DFT results

Ga4TiIr5O20 (space group Cmmm); r2SCAN; maximum local magnetic moment: 0.68 Bohr magnetons; spontaneous magnetization: 0.03 T; abs(P(EF)): 2 %
2H-vanadium disulfide; r2SCAN; maximum local magnetic moment: 0.93 Bohr magnetons; spontaneous magnetization: 0.00 T; ferromagnetic stabilization energy relative to the lowest competing magnetic order: -1 meV per magnetic atom
Al7TiV7BO28 (space group #1); HSE06 (remark: the magnetic order is undecided); maximum local magnetic moment: 1.46 Bohr magnetons; spontaneous magnetization: 0.12 T; ferromagnetic stabilization energy relative to the lowest competing magnetic order: -4 meV per magnetic atom
Ag16Cu7Rh(PO4)8 (space group #1); r2SCAN (remark: the magnetic order is undecided); maximum local magnetic moment: 1.08 Bohr magnetons; spontaneous magnetization: 0.03 T; ferromagnetic stabilization energy relative to the lowest competing magnetic order: 0.0 meV per magnetic atom
Co3SeS5 (space group #4); r2SCAN; maximum local magnetic moment: 1.15 Bohr magnetons; ferromagnetic stabilization energy relative to the lowest competing magnetic order: 34 meV per magnetic atom
Ba39TcBi16O16 (space group #42); r2SCAN+rVV10; maximum local magnetic moment: 2.48 Bohr magnetons; spontaneous magnetization: 0.00 T; ferromagnetic stabilization energy relative to the lowest competing magnetic order: -8 meV per magnetic atom
ThCo3 (space group #166); r2SCAN; maximum local magnetic moment: 1.95 Bohr magnetons; spontaneous magnetization: 0.00 T; abs(P(EF)): 0.00 %; ferromagnetic stabilization energy relative to the lowest competing magnetic order: -26.8 meV per magnetic atom
GdCuMg2(BF4)8 (space group P-1); r2SCAN+rVV10 (remark: the magnetic order is undecided); maximum local magnetic moment: 6.76 Bohr magnetons; spontaneous magnetization: 0.17 T; ferromagnetic stabilization energy relative to the lowest competing magnetic order: 0.0 meV per magnetic atom